Calculated properties

We ran HSE06-D3(BJ)//r²SCAN+rVV10 on the reaction Ru(tmm)(CO)3 → Ru(tmm)(CO)2* + CO (Ru(tmm)(CO)3 = tricarbonyl(trimethylenemethane)ruthenium) at a full inhibitor layer of butyl(dimethylamino)dimethylsilane (bound by SiMe2(nBu)(NMe2) + H* → SiC6H15* + C2H7N; 2.1 per nm²), less one molecule per cell, on amorphous SiO2 with 4.1 OH per nm² (1.45 nm² cell) (remark: not checked against measurements; one patch of a glass that a learned potential made; the slab has a lower form) and found that its transition-state energy (relative to the separated reactants) is 1.17 eV, its activation barrier (from the adsorbed state) is 1.90 eV, its shift of the transition-state energy by the inhibitor (inhibited less uninhibited surface, each at its best site) is 0.23 eV, its reaction energy (from the separated reactants to the adsorbed products) is 0.80 eV and its reaction energy (from the separated reactants to the separated products) is 1.00 eV.